Calculated properties

| formula | symmetry | system | functional | remark | result | observed |
|---|---|---|---|---|---|---|
| Co1 Ni3 Sn2 | P-3m1 | - | HSE06 | - | volume 13 Å³ per atom | - |
| HfTiTa2Si8 | P2 | - | rSCAN | - | calculated bandgap 0.0 eV | - |
| Ba1 Co3 O6 Sr2 | C2 | - | r2SCAN | - | formation energy per atom -2.0 eV/atom | - |
| Al1 Cu1 Ir1 Ni1 | Pmmm | - | HSE06 | - | volume 12 Å³ per atom | - |
| TaTiRu2 | Pmma | +1% biaxial strain in the (010) plane | r2SCAN | - | maximum first-shell bond length around tantalum 3.243 angstrom; ε_zz (z normal to the (010) plane) -0.789 % | - |
| Cu4 Ti3 | I4/mmm | (001)-plane biaxial strain: +1.2% | OFR2 | - | magnetic moment per atom 0.1 μ_B/atom | - |
| Hg2 Po1 Te1 | P4/mmm | +2% uniaxial deformation along [110] | HSE06 | - | calculated bandgap 0.0 eV | - |
| B1 Ga3 In1 Sb5 | R3m | - | vdW-DF-cx | - | DOS near E_F (about ±0.2 eV) 0.054 states/eV per atom | - |
| HfSiO4 | I41/amd | -1.5% uniaxial strain along [110] | r2SCAN | - | calculated bandgap 6.0 eV | unstrained HfSiO4 (amorphous): band gap 6.0 eV |
| MnSiN2 | P63/mmc | - | r2SCAN | not the ground state | magnetic moment per atom 0.7 μ_B/atom | - |
| Nb2C (diniobium carbide) | P-3m1 | - | MS1 | - | DOS near E_F (about ±0.2 eV) 0.366 states/eV per atom | - |
| S6 Se1 Ta2 Te1 Ti2 | Cm | - | r2SCAN | - | theoretical density 5.375 g/cm^3; mean nearest-neighbour distance 2.481 angstrom; a-axis lattice constant 11.98 angstrom; unit-cell edge length b 6.905 angstrom; lattice constant c 8.719 angstrom; angle β between the conventional lattice vectors a and c 132.8 ° | - |
| PoSbBr | P3m1 | - | CAM-B3LYP | - | calculated bandgap 2.7 eV | - |
| PbHg4S3Se2 | Imm2 | - | r2SCAN+rVV10 | - | formation energy per atom -0.3 eV/atom | - |
| O6 Sc1 Y3 | R3 | +1.6% uniaxial deformation along [0001] | PBEsol | - | volume 14 Å³ per atom | - |
| TaTiMoPd | P4mm | +4.5% shear strain between [100] and [001] | HSE06 | - | calculated bandgap 0.0 eV | - |